formula & system & functional & remark & dopant or impurity segregation energy, bulk Mo substitutional site as zero (negative if trapped) [eV] \\
\hline
Cl at the Σ13 (431)[-111] symmetric tilt grain boundary in bcc Mo & substituting for Mo 1.7 Å from the boundary plane, one solute atom per 1.01 nm² & r2SCAN & this method missed its lab check & -1.57 \\